SnPtS2Se2 (Pm)
functional: PBE+D3(BJ)
remark: doubtful: the gap is so narrow that the bands may be inverted
electron effective mass: 0.66 m₀